formula  symmetry  theory  result
CsBiF6  R-3  r2SCAN  theoretical density 5.03 g/cc; decomposition energy (negative if stable) -128 meV/atom
Ba4La(BO3)3Te  C2221  r²SCAN+rVV10  theoretical density 5.35 g/cc; decomposition energy (negative if stable) 71 meV/atom; cohesive energy 6.33 eV/atom